{"formula": "Mn2FeGa", "sg": "F-43m", "xc": "PET-OMat-S (machine-learned potential)", "volume [A^3/atom]": 12}
{"formula": "GaIn3Sc4Sr4", "sg": "#107", "case": "+2% [110] uniaxial strain", "xc": "HSE06 hybrid DFT", "volume [A^3/atom]": 32}